Relaxed structures from a DFT study of the reaction O-H* + O-Ni(acac)* → (O)2Ni* + Hacac (later ligand exchange; following O-H* + Ni(acac)2 → O-Ni(acac)* + Hacac; the grafted Ni is bonded to one O, one OH and one Si of the surface) on amorphous SiO2 with 4.1 OH per nm²

They can include metastable forms and reference structures, such as a clean host or a free molecule. Learned potentials proposed many of the starting structures, and made any amorphous part.

A slab (C5H18NiO62Si29), relaxed in r2SCAN+rVV10 with the first 34 atoms held:
115
Lattice="12.0481 0 0 -0.1842 12.0409 0 0 0 27.5" pbc="T T F"
H 6.495 8.504 6
H 1.397 2.37 6.221
H 5.891 4.253 6.189
H 11.44 11.547 6.235
O 0.269 11.591 6.618
O 0.771 2.226 6.933
O 8.161 3.645 7.092
H 10.633 4.226 7.212
Si 6.606 3.958 7.436
Si 6.571 8.685 7.449
Si 0.771 0.764 7.654
O 7.192 10.182 7.743
H 2.94 4.14 7.884
Si 9.444 3.98 8.027
O 5.941 2.668 8.148
O 7.549 7.546 8.092
O 5.076 8.57 8.086
O 2.237 0.405 8.21
O 6.488 5.182 8.481
O 9.145 0.083 8.704
O 11.695 0.874 8.784
O 9.067 5.368 8.81
O 3.884 10.753 8.875
O 9.703 2.679 8.951
Si 7.654 6.183 8.968
Si 7.948 10.878 9
Si 3.326 0.06 9.347
Si 10.2 1.178 9.301
Si 4.285 9.267 9.312
O 8.806 9.659 9.647
O 2.968 8.441 9.835
O 6.863 11.426 10.101
O 5.329 9.28 10.562
O 2.308 11.819 10.685
Si 3.025 4.298 9.327
O 3.027 5.894 9.452
O 4.468 1.165 9.66
Si 5.366 2.513 9.664
O 4.391 3.748 9.989
O 1.817 3.595 10.152
O 7.346 6.409 10.55
Si 2.854 7.018 10.567
O 6.546 2.618 10.777
O 10.371 1.105 10.902
Si 9.183 9.48 11.223
O 1.409 6.77 11.265
O 11.742 3.296 11.544
O 10.662 10.023 11.516
O 4.13 7.031 11.58
O 9.052 3.196 11.749
Si 1.311 3.317 11.666
O 9.005 7.966 11.733
Si 7.104 11.504 11.705
Si 10.461 2.384 11.898
Si 4.961 8.402 11.911
O 7.995 0.867 12.006
Si 7.622 2.437 11.976
Si 7.663 7.082 11.984
Si 2.008 0.284 12.138
O 8.153 10.357 12.105
O 1.95 1.917 12.219
O 0.334 11.787 12.378
O 6.405 7.993 12.484
O 1.716 4.568 12.647
Si 1.186 6.115 12.738
O 5.85 11.381 12.721
Si 11.412 10.593 12.827
O 3.977 9.265 12.853
O 7.944 6.091 13.231
O 11.718 6.116 13.331
O 2.765 11.633 13.266
O 10.725 1.876 13.404
O 0.187 9.323 13.392
O 7.12 2.773 13.466
O 1.955 7.189 13.698
O 10.371 11.268 13.898
Si 3.368 10.285 13.951
Si 1.149 8.452 14.37
Si 5.929 11.368 14.376
Si 10.288 0.747 14.469
H 8.038 10.712 14.654
O 8.722 0.942 14.781
Si 8.187 6.55 14.79
O 6.197 0.818 14.939
Si 7.387 1.921 14.861
Si 11.301 6.461 14.889
O 9.762 6.889 14.93
O 2.267 9.508 14.866
O 7.15 10.401 14.866
O 4.569 10.709 14.931
H 2.735 2.01 14.965
H 7.236 8.657 15.024
O 7.258 7.727 15.308
O 0.153 7.724 15.429
H 11.504 4.301 15.503
O 11.218 1.035 15.766
H 8.363 4.472 15.813
O 11.621 5.191 15.845
O 7.857 5.314 15.829
C 2.698 2.308 16.017
O 7.499 2.922 16.074
Ni 6.236 4.298 16.141
O 4.875 3.137 16.185
C 3.635 3.459 16.219
H 3.921 7.949 16.233
H 1.672 2.567 16.272
C 3.156 4.751 16.415
O 5.28 5.789 16.396
H 2.09 4.91 16.496
C 4.013 5.845 16.543
H 10.962 0.664 16.612
H 3.028 1.452 16.605
H 2.406 7.237 16.871
C 3.493 7.2 16.9
H 3.827 7.448 17.91

A slab (C5H18NiO62Si29), relaxed in r2SCAN+rVV10 with the first 34 atoms held:
115
Lattice="12.0481 0 0 -0.1842 12.0409 0 0 0 27.5" pbc="T T F"
H 6.495 8.504 6
H 1.397 2.37 6.221
H 5.891 4.253 6.189
H 11.44 11.547 6.235
O 0.269 11.591 6.618
O 0.771 2.226 6.933
O 8.161 3.645 7.092
H 10.633 4.226 7.212
Si 6.606 3.958 7.436
Si 6.571 8.685 7.449
Si 0.771 0.764 7.654
O 7.192 10.182 7.743
H 2.94 4.14 7.884
Si 9.444 3.98 8.027
O 5.941 2.668 8.148
O 7.549 7.546 8.092
O 5.076 8.57 8.086
O 2.237 0.405 8.21
O 6.488 5.182 8.481
O 9.145 0.083 8.704
O 11.695 0.874 8.784
O 9.067 5.368 8.81
O 3.884 10.753 8.875
O 9.703 2.679 8.951
Si 7.654 6.183 8.968
Si 7.948 10.878 9
Si 3.326 0.06 9.347
Si 10.2 1.178 9.301
Si 4.285 9.267 9.312
O 8.806 9.659 9.647
O 2.968 8.441 9.835
O 6.863 11.426 10.101
O 5.329 9.28 10.562
O 2.308 11.819 10.685
Si 3.021 4.298 9.33
O 3.015 5.894 9.463
O 4.468 1.166 9.661
Si 5.367 2.514 9.665
O 4.391 3.75 9.988
O 1.815 3.594 10.157
O 7.347 6.408 10.55
Si 2.848 7.021 10.576
O 6.549 2.62 10.777
O 10.374 1.105 10.9
Si 9.19 9.48 11.219
O 1.409 6.782 11.289
O 10.671 10.018 11.501
O 11.744 3.295 11.553
O 4.13 7.034 11.584
Si 1.311 3.32 11.674
O 9.01 7.966 11.73
Si 7.109 11.504 11.704
O 9.059 3.191 11.761
Si 10.468 2.376 11.909
Si 4.964 8.403 11.911
O 8 0.866 12.001
Si 7.626 2.435 11.976
Si 7.667 7.084 11.981
Si 2.013 0.288 12.138
O 8.16 10.356 12.104
O 1.957 1.92 12.22
O 0.342 11.785 12.381
O 6.409 7.994 12.482
O 1.722 4.573 12.651
O 5.861 11.382 12.727
Si 1.194 6.116 12.76
Si 11.419 10.586 12.814
O 3.984 9.268 12.856
O 7.951 6.095 13.231
O 2.781 11.644 13.262
O 10.741 1.842 13.401
O 11.73 6.119 13.37
O 0.207 9.315 13.364
O 7.117 2.763 13.466
O 1.967 7.19 13.721
Si 3.38 10.296 13.95
O 10.367 11.241 13.884
Si 1.162 8.467 14.365
Si 5.943 11.365 14.381
Si 10.298 0.722 14.468
H 8.047 10.661 14.599
O 8.731 0.931 14.775
H 2.907 2.007 14.83
Si 8.187 6.571 14.784
Si 7.403 1.915 14.859
Si 11.273 6.518 14.893
O 9.746 6.999 14.912
O 2.273 9.527 14.864
O 7.16 10.388 14.865
O 4.581 10.71 14.934
O 6.213 0.812 14.953
H 7.207 8.649 15.044
O 7.216 7.711 15.308
O 0.153 7.767 15.433
H 8.408 4.467 15.746
O 11.227 0.958 15.774
C 2.724 2.384 15.84
O 11.503 5.186 15.792
O 7.924 5.319 15.827
H 1.683 2.692 15.919
O 7.529 2.924 16.064
O 4.904 3.17 16.14
C 3.67 3.514 16.102
Ni 6.286 4.31 16.15
H 3.986 7.985 16.178
C 3.204 4.814 16.286
H 2.138 4.991 16.283
O 5.344 5.803 16.439
H 2.928 1.561 16.526
C 4.072 5.884 16.503
H 10.95 0.578 16.608
H 11.262 5.205 16.72
H 2.474 7.29 16.831
C 3.561 7.244 16.856
H 3.907 7.503 17.859

A slab (C5H18NiO62Si29), relaxed in r2SCAN+rVV10 with the first 34 atoms held:
115
Lattice="12.0481 0 0 -0.1842 12.0409 0 0 0 27.5" pbc="T T F"
H 6.495 8.504 6
H 1.397 2.37 6.221
H 5.891 4.253 6.189
H 11.44 11.547 6.236
O 0.269 11.59 6.618
O 0.771 2.226 6.933
O 8.161 3.645 7.092
H 10.634 4.226 7.212
Si 6.606 3.958 7.436
Si 6.571 8.685 7.449
Si 0.771 0.764 7.654
O 7.192 10.182 7.744
H 2.94 4.14 7.884
Si 9.444 3.98 8.027
O 5.941 2.668 8.148
O 7.549 7.546 8.092
O 5.076 8.57 8.086
O 2.237 0.405 8.21
O 6.488 5.182 8.481
O 9.145 0.083 8.704
O 11.695 0.874 8.784
O 9.067 5.368 8.81
O 3.884 10.753 8.875
O 9.703 2.679 8.951
Si 7.654 6.183 8.968
Si 7.948 10.878 9
Si 3.326 0.06 9.346
Si 10.2 1.178 9.301
Si 4.285 9.267 9.312
O 8.806 9.659 9.647
O 2.968 8.441 9.835
O 6.863 11.426 10.101
O 5.329 9.28 10.562
O 2.308 11.819 10.685
Si 3.027 4.298 9.325
O 3.061 5.896 9.427
O 4.47 1.16 9.657
Si 5.365 2.508 9.663
O 4.385 3.738 9.993
O 1.81 3.625 10.16
O 7.33 6.417 10.54
Si 2.874 7.011 10.546
O 6.539 2.606 10.781
O 10.344 1.095 10.903
O 1.414 6.762 11.211
Si 9.18 9.468 11.223
O 11.719 3.28 11.52
O 10.652 10.019 11.537
O 4.138 7.022 11.571
Si 1.284 3.316 11.662
O 8.997 7.955 11.727
Si 7.096 11.492 11.705
O 9.029 3.185 11.757
Si 10.439 2.376 11.902
Si 4.967 8.394 11.91
Si 7.6 2.435 11.993
Si 7.66 7.059 11.986
Si 1.999 0.283 12.138
O 7.958 0.86 12.053
O 8.155 10.352 12.108
O 1.939 1.921 12.209
O 0.319 11.798 12.376
O 6.406 7.981 12.498
O 1.646 4.58 12.655
Si 1.154 6.138 12.681
O 5.843 11.319 12.712
O 3.965 9.248 12.845
Si 11.389 10.618 12.843
O 7.939 6.018 13.18
O 11.667 6.215 13.223
O 2.746 11.612 13.265
O 10.712 1.87 13.401
O 0.177 9.354 13.416
O 7.074 2.786 13.474
O 1.931 7.191 13.657
Si 3.366 10.268 13.949
O 10.344 11.292 13.915
Si 1.154 8.459 14.351
H 7.998 10.385 14.449
Si 5.943 11.28 14.363
Si 10.269 0.768 14.497
Si 11.157 6.635 14.717
O 9.672 7.185 14.738
O 8.727 1.084 14.846
Si 7.308 1.913 14.848
Si 8.24 6.347 14.772
O 6.205 0.736 14.916
O 2.281 9.479 14.876
O 7.128 10.279 14.852
O 4.564 10.675 14.932
H 7.014 8.218 15.135
O 7.107 7.297 15.413
O 0.147 7.701 15.39
O 8.464 5.024 15.627
O 11.189 5.23 15.621
O 11.205 0.905 15.814
H -0.013 4.891 15.941
H 7.455 3.751 16.036
O 7.082 2.841 16.121
H 11.171 1.761 16.255
Ni 9.83 4.501 16.76
O 11.234 3.676 17.565
O 8.6 4.084 17.99
H 0.708 1.575 18.213
C 11.159 2.92 18.609
C 0.399 2.269 18.999
C 8.769 3.289 18.968
H 6.839 2.465 19.084
H 1.181 3.025 19.088
C 9.989 2.692 19.313
C 7.524 3.003 19.744
H 0.308 1.722 19.934
H 7.038 3.94 20.015
H 10.017 2.029 20.165
H 7.722 2.411 20.634

A slab (C5H18NiO62Si29, net moment 2 μB), relaxed in r2SCAN+rVV10 with the first 34 atoms held:
115
Lattice="12.0481 0 0 -0.1842 12.0409 0 0 0 27.5" pbc="T T F"
H 6.495 8.504 6
H 1.397 2.37 6.221
H 5.891 4.253 6.189
H 11.44 11.547 6.235
O 0.269 11.591 6.618
O 0.771 2.226 6.933
O 8.161 3.645 7.092
H 10.633 4.226 7.212
Si 6.606 3.958 7.436
Si 6.571 8.685 7.449
Si 0.771 0.764 7.654
O 7.192 10.182 7.743
H 2.94 4.14 7.884
Si 9.444 3.98 8.027
O 5.941 2.668 8.148
O 7.549 7.546 8.092
O 5.076 8.57 8.086
O 2.237 0.405 8.21
O 6.488 5.182 8.481
O 9.145 0.083 8.704
O 11.695 0.874 8.784
O 9.067 5.368 8.81
O 3.884 10.753 8.875
O 9.703 2.679 8.951
Si 7.654 6.183 8.968
Si 7.948 10.878 9
Si 3.326 0.06 9.347
Si 10.2 1.178 9.301
Si 4.285 9.267 9.312
O 8.806 9.659 9.647
O 2.968 8.441 9.835
O 6.863 11.426 10.101
O 5.329 9.28 10.562
O 2.308 11.819 10.685
Si 3.012 4.294 9.33
O 2.999 5.889 9.467
O 4.47 1.167 9.662
Si 5.365 2.518 9.669
O 4.384 3.752 9.985
O 1.809 3.575 10.149
O 7.337 6.425 10.536
Si 2.842 7.021 10.578
O 6.53 2.64 10.804
O 10.365 1.097 10.901
Si 9.195 9.494 11.217
O 1.4 6.784 11.287
O 10.68 10.02 11.5
O 11.74 3.273 11.56
O 4.128 7.03 11.581
Si 1.308 3.301 11.667
O 9.02 7.98 11.717
Si 7.105 11.509 11.707
O 9.054 3.194 11.761
Si 10.455 2.366 11.91
Si 4.97 8.394 11.909
O 7.987 0.877 11.99
Si 7.62 2.445 11.993
Si 7.686 7.089 11.96
Si 2.014 0.276 12.142
O 8.166 10.369 12.106
O 1.961 1.91 12.226
O 0.337 11.785 12.37
O 6.415 7.977 12.482
O 1.711 4.562 12.637
Si 1.169 6.101 12.749
O 5.864 11.392 12.744
Si 11.443 10.567 12.812
O 4.002 9.251 12.875
O 8.016 6.065 13.151
O 2.755 11.6 13.267
O 10.708 1.831 13.407
O 11.704 6.105 13.353
O 0.235 9.298 13.353
O 7.154 2.752 13.508
O 1.954 7.15 13.725
O 10.412 11.209 13.908
Si 3.365 10.262 13.967
Si 1.15 8.424 14.373
Si 5.92 11.358 14.399
Si 10.295 0.685 14.461
O 8.711 0.815 14.732
H 8.006 10.658 14.692
H 2.621 3.129 14.756
Si 8.173 6.392 14.751
Si 7.437 1.862 14.866
Si 11.297 6.422 14.923
O 2.275 9.47 14.883
O 7.112 10.347 14.882
O 4.55 10.722 14.947
O 6.209 0.804 14.995
O 9.729 6.74 15.014
H 7.158 8.577 14.97
O 7.207 7.635 15.225
O 0.115 7.728 15.418
O 4.628 4.614 15.579
O 7.494 5.26 15.642
O 11.183 0.998 15.78
C 2.734 3.255 15.835
Ni 5.781 6.104 15.78
H 11.178 4.394 15.886
O 11.715 5.191 15.888
H 7.576 3.774 15.99
O 7.648 2.783 16.137
C 3.468 4.534 16.1
H 3.34 2.419 16.189
H 1.754 3.233 16.305
H 10.944 0.579 16.608
O 4.588 7.187 16.71
C 2.868 5.547 16.865
C 3.43 6.798 17.114
H 1.869 5.366 17.234
H 2.735 8.784 17.415
C 2.672 7.815 17.911
H 1.632 7.533 18.053
H 3.152 7.923 18.887

A slab (C5H18NiO62Si29), relaxed in r2SCAN+rVV10 with the first 34 atoms held:
115
Lattice="12.0481 0 0 -0.1842 12.0409 0 0 0 27.5" pbc="T T F"
H 6.495 8.504 6
H 1.397 2.37 6.221
H 5.891 4.253 6.189
H 11.44 11.547 6.235
O 0.269 11.591 6.618
O 0.771 2.226 6.933
O 8.161 3.645 7.092
H 10.633 4.226 7.212
Si 6.606 3.958 7.436
Si 6.571 8.685 7.449
Si 0.771 0.764 7.654
O 7.192 10.182 7.743
H 2.94 4.14 7.884
Si 9.444 3.98 8.027
O 5.941 2.668 8.148
O 7.549 7.546 8.092
O 5.076 8.57 8.086
O 2.237 0.405 8.21
O 6.488 5.182 8.481
O 9.145 0.083 8.704
O 11.695 0.874 8.784
O 9.067 5.368 8.81
O 3.884 10.753 8.875
O 9.703 2.679 8.951
Si 7.654 6.183 8.968
Si 7.948 10.878 9
Si 3.326 0.06 9.347
Si 10.2 1.178 9.301
Si 4.285 9.267 9.312
O 8.806 9.659 9.647
O 2.968 8.441 9.835
O 6.863 11.426 10.101
O 5.329 9.28 10.562
O 2.308 11.819 10.685
Si 3.012 4.293 9.329
O 3.013 5.889 9.457
O 4.472 1.164 9.662
Si 5.365 2.517 9.668
O 4.38 3.746 9.988
O 1.803 3.583 10.148
O 7.339 6.434 10.537
Si 2.852 7.018 10.57
O 6.533 2.64 10.799
O 10.36 1.096 10.901
Si 9.195 9.498 11.216
O 1.408 6.774 11.272
O 10.677 10.034 11.487
O 11.743 3.262 11.576
O 4.136 7.028 11.575
Si 1.312 3.299 11.668
O 9.022 7.985 11.723
Si 7.102 11.504 11.709
O 9.053 3.188 11.775
Si 10.454 2.357 11.92
Si 4.969 8.395 11.911
O 7.98 0.873 11.993
Si 7.616 2.442 11.994
Si 7.682 7.101 11.963
Si 2.014 0.28 12.139
O 8.166 10.368 12.108
O 1.972 1.912 12.222
O 0.333 11.799 12.362
O 6.415 7.989 12.496
O 1.721 4.558 12.636
Si 1.173 6.095 12.732
O 5.862 11.379 12.747
Si 11.443 10.577 12.799
O 3.991 9.25 12.866
O 8.007 6.08 13.158
O 11.701 6.09 13.318
O 0.235 9.302 13.323
O 2.749 11.601 13.264
O 10.698 1.817 13.419
O 7.132 2.747 13.504
O 1.94 7.148 13.715
O 10.419 11.212 13.903
Si 3.351 10.258 13.958
Si 1.132 8.423 14.353
Si 5.908 11.344 14.402
Si 10.274 0.671 14.474
O 8.69 0.814 14.734
H 7.987 10.636 14.725
Si 8.182 6.32 14.761
Si 7.415 1.859 14.862
Si 11.337 6.373 14.904
O 2.256 9.467 14.867
O 7.09 10.325 14.895
O 4.532 10.716 14.945
O 6.194 0.793 14.992
O 9.754 6.548 15.045
H 7.184 8.551 15.067
O 7.347 7.631 15.361
O 0.075 7.734 15.382
O 7.409 5.251 15.641
H 2.723 3.599 15.716
O 11.117 0.907 15.838
H 11.524 4.303 15.752
O 11.904 5.18 15.843
H 7.489 3.774 16.004
O 7.63 2.783 16.131
Ni 5.995 6.43 16.069
O 4.9 5.056 16.392
H 10.616 1.081 16.637
O 4.919 7.763 16.605
C 2.909 3.892 16.753
C 3.679 5.176 16.755
C 3.078 6.376 17.133
C 3.752 7.597 17.105
H 3.506 3.104 17.211
H 3.507 9.714 17.237
H 1.954 3.997 17.261
H 2.057 6.352 17.487
H 2.061 8.777 17.713
C 3.149 8.815 17.733
H 3.467 8.852 18.779

A slab (H10NiO60Si29, net moment 2 μB), relaxed in r2SCAN+rVV10 with the first 34 atoms held:
100
Lattice="12.0481 0 0 -0.1842 12.0409 0 0 0 27.5" pbc="T T F"
H 6.495 8.504 6
H 1.397 2.37 6.221
H 5.891 4.253 6.189
H 11.44 11.547 6.235
O 0.269 11.591 6.618
O 0.771 2.226 6.933
O 8.161 3.645 7.092
H 10.633 4.226 7.212
Si 6.606 3.958 7.436
Si 6.571 8.685 7.449
Si 0.771 0.764 7.654
O 7.192 10.182 7.743
H 2.94 4.14 7.884
Si 9.444 3.98 8.027
O 5.941 2.668 8.148
O 7.549 7.546 8.092
O 5.076 8.57 8.086
O 2.237 0.405 8.21
O 6.488 5.182 8.481
O 9.145 0.083 8.704
O 11.695 0.874 8.784
O 9.067 5.368 8.81
O 3.884 10.753 8.875
O 9.703 2.679 8.951
Si 7.654 6.183 8.968
Si 7.948 10.878 9
Si 3.326 0.06 9.347
Si 10.2 1.178 9.301
Si 4.285 9.267 9.312
O 8.806 9.659 9.647
O 2.968 8.441 9.835
O 6.863 11.426 10.101
O 5.329 9.28 10.562
O 2.308 11.819 10.685
Si 3.004 4.293 9.332
O 3.002 5.89 9.459
O 4.472 1.163 9.657
Si 5.363 2.515 9.671
O 4.376 3.745 9.987
O 1.792 3.597 10.157
O 7.295 6.46 10.517
Si 2.851 7.019 10.572
O 6.518 2.617 10.821
O 10.329 1.096 10.905
Si 9.21 9.483 11.211
O 1.415 6.795 11.292
O 10.691 10.011 11.493
O 11.718 3.267 11.568
O 4.145 7.02 11.566
Si 1.289 3.314 11.676
O 9.002 7.97 11.72
Si 7.097 11.475 11.705
O 9.017 3.167 11.797
Si 10.434 2.357 11.931
Si 7.652 7.104 11.942
Si 4.956 8.4 11.909
Si 7.582 2.428 12.039
Si 2.015 0.288 12.143
O 7.921 0.85 12.087
O 8.189 10.363 12.099
O 1.957 1.922 12.215
O 0.334 11.804 12.382
O 6.393 7.969 12.527
O 1.694 4.577 12.645
O 5.851 11.23 12.699
Si 1.185 6.127 12.76
O 3.94 9.237 12.837
Si 11.42 10.596 12.815
O 7.956 5.974 13.051
O 0.232 9.336 13.35
O 2.779 11.627 13.262
O 10.698 1.815 13.416
O 11.725 6.16 13.362
O 7.085 2.763 13.546
O 1.964 7.187 13.734
Si 3.369 10.274 13.949
O 10.338 11.231 13.868
Si 1.164 8.479 14.366
H 8.01 10.271 14.406
Si 5.97 11.201 14.352
Si 10.281 0.692 14.5
Si 8.559 5.945 14.54
O 9.718 7.053 14.739
O 6.212 0.67 14.866
O 8.752 1.029 14.902
Si 7.326 1.829 14.893
Si 11.275 6.58 14.897
O 2.277 9.517 14.883
O 7.16 10.232 14.857
O 4.588 10.617 14.93
O 8.996 4.529 15.126
O 0.138 7.818 15.433
H 6.566 6.841 15.5
O 7.295 6.228 15.644
O 11.257 0.731 15.787
H 10.699 4.729 15.823
O 11.443 5.351 15.926
O 7.048 2.677 16.229
Ni 7.473 4.375 16.267
H 11.241 1.504 16.354

A slab (H10NiO60Si29), relaxed in r2SCAN+rVV10 with the first 34 atoms held:
100
Lattice="12.0481 0 0 -0.1842 12.0409 0 0 0 27.5" pbc="T T F"
H 6.495 8.504 6
H 1.397 2.37 6.221
H 5.891 4.253 6.189
H 11.44 11.547 6.235
O 0.269 11.591 6.618
O 0.771 2.226 6.933
O 8.161 3.645 7.092
H 10.633 4.226 7.212
Si 6.606 3.958 7.436
Si 6.571 8.685 7.449
Si 0.771 0.764 7.654
O 7.192 10.182 7.743
H 2.94 4.14 7.884
Si 9.444 3.98 8.027
O 5.941 2.668 8.148
O 7.549 7.546 8.092
O 5.076 8.57 8.086
O 2.237 0.405 8.21
O 6.488 5.182 8.481
O 9.145 0.083 8.704
O 11.695 0.874 8.784
O 9.067 5.368 8.81
O 3.884 10.753 8.875
O 9.703 2.679 8.951
Si 7.654 6.183 8.968
Si 7.948 10.878 9
Si 3.326 0.06 9.347
Si 10.2 1.178 9.301
Si 4.285 9.267 9.312
O 8.806 9.659 9.647
O 2.968 8.441 9.835
O 6.863 11.426 10.101
O 5.329 9.28 10.562
O 2.308 11.819 10.685
Si 3.022 4.288 9.324
O 3.015 5.884 9.448
O 4.47 1.164 9.662
Si 5.363 2.514 9.661
O 4.394 3.751 9.99
O 1.825 3.548 10.13
O 7.336 6.378 10.545
Si 2.846 7.014 10.558
O 6.542 2.613 10.78
O 10.36 1.104 10.904
O 1.395 6.767 11.243
Si 9.188 9.481 11.219
O 11.761 3.276 11.542
O 10.651 10.047 11.535
O 4.124 7.022 11.569
O 9.039 7.946 11.619
O 9.055 3.199 11.732
Si 1.332 3.289 11.654
Si 7.108 11.505 11.704
Si 10.466 2.389 11.896
Si 4.989 8.368 11.905
O 7.978 0.873 12.037
Si 7.628 2.451 11.966
Si 7.724 7.058 11.96
Si 2.004 0.259 12.146
O 8.136 10.343 12.109
O 1.964 1.893 12.224
O 0.326 11.782 12.404
O 6.429 7.926 12.469
O 1.765 4.557 12.596
Si 1.186 6.084 12.706
O 5.864 11.387 12.747
O 4.05 9.226 12.904
Si 11.387 10.599 12.859
O 8.141 6.075 13.171
O 11.73 6.027 13.316
O 2.758 11.565 13.254
O 10.696 1.892 13.408
O 0.152 9.333 13.442
O 7.126 2.812 13.464
O 1.928 7.176 13.669
O 10.337 11.292 13.912
Si 3.353 10.228 13.966
Si 1.1 8.402 14.377
Si 5.878 11.411 14.385
Si 10.286 0.769 14.484
O 8.641 8.391 14.46
H 7.967 10.484 14.498
Si 8.508 6.767 14.628
O 8.721 1.007 14.833
Si 7.394 1.956 14.832
Si 11.463 6.197 14.943
O 2.258 9.436 14.873
O 6.193 0.86 14.956
O 7.107 10.442 14.956
O 4.539 10.73 14.955
O 9.877 6.094 15.176
O 0.091 7.632 15.396
Ni 7.116 8.566 15.389
O 7.266 6.79 15.665
O 11.234 1.055 15.764
H 11.888 4.164 15.797
O 0.191 5.057 15.784
H 7.094 3.841 16.018
O 7.454 2.953 16.089
H 11.2 0.47 16.521

A slab (H10NiO60Si29, net moment 2 μB), relaxed in r2SCAN+rVV10 with the first 34 atoms held:
100
Lattice="12.0481 0 0 -0.1842 12.0409 0 0 0 27.5" pbc="T T F"
H 6.495 8.504 6
H 1.397 2.37 6.221
H 5.891 4.253 6.189
H 11.44 11.547 6.235
O 0.269 11.591 6.618
O 0.771 2.226 6.933
O 8.161 3.645 7.092
H 10.633 4.226 7.212
Si 6.606 3.958 7.436
Si 6.571 8.685 7.449
Si 0.771 0.764 7.654
O 7.192 10.182 7.743
H 2.94 4.14 7.884
Si 9.444 3.98 8.027
O 5.941 2.668 8.148
O 7.549 7.546 8.092
O 5.076 8.57 8.086
O 2.237 0.405 8.21
O 6.488 5.182 8.481
O 9.145 0.083 8.704
O 11.695 0.874 8.784
O 9.067 5.368 8.81
O 3.884 10.753 8.875
O 9.703 2.679 8.951
Si 7.654 6.183 8.968
Si 7.948 10.878 9
Si 3.326 0.06 9.347
Si 10.2 1.178 9.301
Si 4.285 9.267 9.312
O 8.806 9.659 9.647
O 2.968 8.441 9.835
O 6.863 11.426 10.101
O 5.329 9.28 10.562
O 2.308 11.819 10.685
Si 3.026 4.285 9.325
O 3.021 5.882 9.449
O 4.471 1.162 9.661
Si 5.365 2.512 9.661
O 4.397 3.749 9.991
O 1.829 3.543 10.129
O 7.319 6.372 10.544
Si 2.849 7.013 10.558
O 6.545 2.604 10.78
O 10.363 1.105 10.903
O 1.399 6.763 11.241
Si 9.18 9.474 11.221
O 11.763 3.277 11.541
O 10.64 10.039 11.547
O 4.128 7.024 11.57
O 9.032 7.933 11.585
O 9.057 3.198 11.734
Si 1.333 3.285 11.653
Si 7.106 11.509 11.7
Si 10.469 2.388 11.896
Si 4.996 8.366 11.906
O 7.991 0.869 12.036
Si 7.633 2.446 11.966
Si 7.727 7.047 11.957
Si 1.993 0.252 12.143
O 8.117 10.331 12.113
O 1.958 1.886 12.225
O 0.316 11.774 12.397
O 6.435 7.924 12.483
O 1.773 4.552 12.593
Si 1.19 6.077 12.704
O 5.85 11.416 12.735
O 4.068 9.226 12.916
Si 11.382 10.59 12.869
O 8.156 6.065 13.161
O 11.736 6.015 13.315
O 2.743 11.551 13.25
O 10.7 1.891 13.408
O 0.161 9.333 13.449
O 7.124 2.8 13.463
O 1.932 7.171 13.666
O 10.339 11.293 13.919
Si 3.346 10.222 13.969
H 7.905 10.378 14.339
Si 1.1 8.391 14.381
O 8.794 8.37 14.418
Si 5.859 11.425 14.371
Si 10.291 0.77 14.487
Si 8.575 6.78 14.601
O 8.728 1.012 14.841
Si 7.401 1.96 14.839
Si 11.477 6.172 14.945
O 2.265 9.42 14.88
O 7.082 10.398 14.873
O 6.209 0.853 14.978
O 4.524 10.754 14.954
O 9.895 6.028 15.187
O 0.096 7.613 15.398
Ni 7.144 8.544 15.419
O 7.29 6.75 15.624
O 11.243 1.06 15.764
H 11.934 4.145 15.791
O 0.232 5.04 15.774
H 7.161 3.88 15.979
O 7.441 2.966 16.087
H 11.204 0.482 16.526
